Computed values

Task: estimate the AM05 result for Ba substituting for Rb in Rb2TeO2F4 (space group I4/m) (1 in 8) (remark: doubtful: it includes the strain energy of another functional's geometry).
Answer: substitution energy -1.66 eV

Task: estimate the PET-OMat-S (machine-learned potential) result for Ca substituting for Au in Nb3Au2 (space group I4/mmm) (1 in 10).
Answer: substitution energy 1.31 eV

Q: What does PBEsol give for N-site O in LaRh₂B₂N (space group I4/mmm) (1 out of 5)?
A: The substitution energy is -1.59 eV.

Q: What does PBEsol give for Pt-site Pd in Hf₂V₃Pt (space group R3̄m) (1 out of 4)?
A: The substitution energy is 1.25 eV.

Task: estimate the HSE06 result for S-site Bi (site 2 of 2) in a sheet of Sn₃S₅Se (1 out of 20) (remark: doubtful: it includes the strain energy of another functional's geometry).
Answer: substitution energy 2.42 eV

Task: estimate the r2SCAN result for O-site As (next to 4 Cu) in Ag₂Cu₂O₃ (space group Fddd) (1 out of 12) (remark: doubtful).
Answer: substitution energy 2.37 eV

Q: What does r2SCAN+rVV10 give for Co substituting for Sn (6-fold site) in Sn3O4 (space group P21/c) (1 in 12)?
A: The substitution energy is 3.32 eV.

Task: estimate the rVV10 result for As substituting for Ge in GeSb4Se4 (space group P-3m1) (1 in 4) (remark: doubtful).
Answer: substitution energy 1.11 eV

Q: What does HSE06 give for Te substituting for Se (next to 2 Cd and 2 Zn) in CdZn3Se4 (space group Amm2) (1 in 16) (remark: doubtful: it includes the strain energy of another functional's geometry)?
A: The substitution energy is 0.75 eV.

Task: estimate the mBEEF result for Y-site In in Y₂BiO₂ (space group I4/mmm) (1 out of 10) (remark: doubtful: it includes the strain energy of another functional's geometry).
Answer: substitution energy 5.31 eV

Task: estimate the MACE-MPA-0 (machine-learned potential) result for Sb-site Pt (3-fold site) in stibnite Sb₂S₃ (space group Pnma) (1 out of 16) (remark: doubtful: it includes the strain energy of another functional's geometry).
Answer: substitution energy 0.52 eV

Task: estimate the PBEsol result for Ga-site Pb (site 3 of 4) in Ga₄AlN₂P₃ (space group R3m) (1 out of 12) (remark: doubtful: it relaxed to a cell whose proportions differ from the given one's by over 8%).
Answer: substitution energy 0.98 eV

Task: estimate the PBEsol result for Ge-site Si (site 1 of 3) in BaSi2-type BaGe₂ (1 out of 32).
Answer: substitution energy 0.29 eV

Q: What does HSE06 give for Ta-site Cu in B-Ta₂O₅ (1 out of 12) (remark: doubtful: it includes the strain energy of another functional's geometry)?
A: The substitution energy is 14.82 eV.

Q: What does r2SCAN+SOC give for Sr-site Ba in SrRh₂B₂ (space group Fddd) (1 out of 8)?
A: The substitution energy is 0.65 eV.

Task: estimate the r2SCAN result for Mg-site In in MgSiO₃ perovskite (1 out of 8).
Answer: substitution energy 6.68 eV